Computed values

According to HSE06@PBE, a sheet of Sn2PtS2Se4 (+0.8% biaxial strain in its plane) has an E_vac − E_CBM of 4.48 eV.

According to PBEsol, Ag5NiSn2 (Pm) (+3.6% equibiaxial strain in (100)) has a longest Ni–neighbour distance in the first coordination sphere of 3.342 Å and a relative change in the (100) interplanar spacing of -3.640 %.

According to LDA, In2GaP3 (I-4m2) has a softest optical mode frequency at q = 0 (negative if unstable) of 63.34 cm-1.

According to r2SCAN, TaVCN (Pmm2) has an electronic DOS in a window of about ±0.2 eV centered on the Fermi energy of 0.640 states/eV per atom.